Calculated properties

[LMBJ] hexagonal RbLiTe [#187] (remark: doubtful): direction-averaged hole mass mh (harmonic mean) = 1.008 m_e
[DFT-PBEsol] monoclinic Rb2YScS4 [#10]: direction-averaged hole mass mh (harmonic mean) = 0.504 m_e, arithmetic mean of the Voigt and Reuss shear moduli = 30.34 GPa, Young's modulus (Voigt–Reuss–Hill average) = 75.45 GPa, polycrystalline Poisson's ratio ν (Hill average) = 0.243, polycrystalline longitudinal sound velocity = 4.987 km s⁻¹
[hybrid DFT (HSE06)] triclinic BeZnSi2SbP3 [#1]: direction-averaged hole mass mh (harmonic mean) = 0.261 m_e, mixing energy relative to BeZnSi2P4 and BeZnSi2Sb4 in the I-4 structure = 48.98 meV/atom
[DFT (r2SCAN)] monoclinic Ba2Bi2O2Te3 [#12]: direction-averaged hole mass mh (harmonic mean) = 0.338 m_e
[DFT (r2SCAN)] Sr4TiSnO8 [C2/m] (remark: doubtful): direction-averaged hole mass mh (harmonic mean) = 1.602 m_e
[optB88-vdW] Pb3Zn3Te5Se [Cm]: direction-averaged hole mass mh (harmonic mean) = 0.258 m_e
[SCAN+rVV10] monoclinic Ba2SbNbO6 [#12] (remark: doubtful): direction-averaged hole mass mh (harmonic mean) = 0.303 m_e
[DFT (r2SCAN)] tetragonal LiAg2SO4F [#111]: direction-averaged hole mass mh (harmonic mean) = 1.304 m_e, highest Γ-point phonon frequency of the simulation cell = 1064 1/cm
[DFT (LDA)] monoclinic ZrTe2S6 [#12]: direction-averaged hole mass mh (harmonic mean) = 0.333 m_e
[DFT (r2SCAN)] triclinic Cs2Sb2SSe3 [#1] (remark: doubtful): direction-averaged hole mass mh (harmonic mean) = 3.700 m_e
[PBEsol+D3] rhombohedral Ca3Zn3BiP2H3 [#146]: direction-averaged hole mass mh (harmonic mean) = 0.339 m_e
[DFT (r2SCAN)] monoclinic NaCd2InSe3S [#8]: direction-averaged hole mass mh (harmonic mean) = 0.419 m_e, highest Γ-point phonon frequency of the simulation cell = 300.1 1/cm, mixing energy relative to NaCd2InS4 and NaCd2InSe4 in the I-42m structure = 1.527 meV/atom